Computed values

Within MACE-MPA-0 (machine-learned potential), neutral interstitial boron (B_i) in β-V2N [P-31m] (27-atom cell, N-rich growth conditions) is found to have a defect formation energy of 0.71 eV.

Within PET-OMat-S (machine-learned potential), neutral interstitial carbon (C_i) in hexagonal FeGe (36-atom cell, Ge-rich growth conditions) is found to have a defect formation energy of 2.99 eV.

Neutral interstitial hydrogen (H_i) in PtCoO2 [R-3m] (pure-element reservoirs, 28-atom supercell) was studied in PBEsol, where its defect formation energy equals 0.30 eV.

Neutral interstitial hydrogen (H_i) in willemite-II Si3N4 (28-atom cell, N-rich growth conditions) was studied in WC (remark: doubtful: it includes the strain energy of another functional's geometry), where its defect formation energy equals 3.00 eV.

Within LDA, a neutral Ga-on-Te antisite in Ga4TeSeS2 [P3m1] (32-atom cell, from the pure elements) is found to have a defect formation energy of 1.76 eV.

Within PBEsol, a neutral thallium-on-chromium antisite (TlCr) in Cr2Tl [I4/mmm] (27-atom cell, Tl-rich growth conditions) is found to have a defect formation energy of 3.41 eV.

Within AM05, a neutral Si-on-Ge antisite (next to 1 Ge, 4 Si and 5 W) in WGeSi [Fmm2] (27-atom cell, from the pure elements) (remark: doubtful: it includes the strain energy of another functional's geometry) is found to have a defect formation energy of -0.60 eV.

Within MACE-MPA-0 (machine-learned potential), a neutral vacant potassium site (VK) in KCuNb2O6 [R32] (pure-element reservoirs, 40-atom supercell) is found to have a defect formation energy of 2.04 eV.

A neutral tellurium-on-antimony antisite (TeSb) in ScGe2SbTe5 [P3m1] (pure-element reservoirs, 36-atom supercell) was studied in rev-vdW-DF2, where its defect formation energy equals 1.11 eV.

Within r²SCAN, a neutral Si vacancy (site 5 of 7) in GeSi11 [Pmm2] (24-atom cell, Ge-rich) is found to have a defect formation energy of 3.61 eV.

Within SevenNet-l3i5 (machine-learned potential), a neutral niobium-on-sulfur antisite (NbS) in a sheet of NbS2 (36-atom cell, S-rich growth conditions) is found to have a defect formation energy of 5.56 eV.

A neutral vacant nitrogen site (VN) (site 2 of 2) in Ta6CN2 [P312] (pure-element reservoirs, 27-atom supercell) was studied in PET-OMat-S (machine-learned potential), where its defect formation energy equals 3.50 eV.

A neutral phosphorus-on-arsenic antisite (PAs) (site 2 of 2) in Ga3P2As [Cm] (pure-element reservoirs, 36-atom supercell) was studied in PET-OMat-S (machine-learned potential), where its defect formation energy equals -0.19 eV.

A neutral vacant lanthanum site (VLa) in Ba2LaNbO6 [C2/m] (pure-element reservoirs, 40-atom supercell) was studied in PBEsol, where its defect formation energy equals 11.88 eV.

A neutral aluminum-on-antimony antisite (AlSb) (site 2 of 2) in ordered AlP0.6Sb0.4 [R3m] (pure-element reservoirs, 40-atom supercell) was studied in LDA (remark: doubtful: it includes the strain energy of another functional's geometry), where its defect formation energy equals 1.78 eV.

Within optB88-vdW, a neutral boron-on-sulfur antisite (BS) (site 1 of 4) in BaB2S4 [Cc] (pure-element reservoirs, 28-atom supercell) (remark: doubtful: it includes the strain energy of another functional's geometry) is found to have a defect formation energy of 3.90 eV.

A neutral vacant silicon site (VSi) (site 2 of 2) in TiSi3C4 [Pmm2] (pure-element reservoirs, 32-atom supercell) was studied in r²SCAN (remark: doubtful: it includes the strain energy of another functional's geometry), where its defect formation energy equals 7.51 eV.

Within optB88-vdW, a neutral vacant lithium site (VLi) (next to 1 Br and 5 Cl) in ordered LiCl0.75Br0.25 [C2/m] (32-atom supercell under +3% (001) biaxial strain ({311} of the parent cubic lattice), pure-element chemical potentials) (remark: doubtful: it includes the strain energy of another functional's geometry) is found to have a defect formation energy of 4.42 eV.

A neutral vacant nitrogen site (VN) (next to 6 Ti) in ZrTi2N3 [P-3m1] (pure-element reservoirs, 24-atom supercell) was studied in PBE, where its defect formation energy equals 2.61 eV.

Within PBEsol, a neutral vacant zirconium site (VZr) in ordered Hf0.5Zr0.5O2 [P-4m2] (pure-element reservoirs, 24-atom supercell) is found to have a defect formation energy of 16.47 eV.

A neutral O vacancy (site 6 of 10) in Ta3SbO10 [Pm] (28-atom cell, from the pure elements) was studied in PBEsol, where its defect formation energy equals 3.92 eV.

Within PBE+D3(BJ), a neutral Bi vacancy in Bi2Pd [I4/mmm] (27-atom cell, Pd-rich) is found to have a defect formation energy of 0.59 eV.

A neutral vacant iodine site (VI) (site 1 of 2) in Sb2SSeI2 [Pmn21] (pure-element reservoirs, 24-atom supercell) was studied in SevenNet-0+D3(BJ) (machine-learned potential), where its defect formation energy equals 1.51 eV.

A neutral titanium-on-strontium antisite (TiSr) in Sr2TiSnO6 [I4/m] (pure-element reservoirs, 30-atom supercell) was studied in MACE-MPA-0 (machine-learned potential), where its defect formation energy equals 2.09 eV.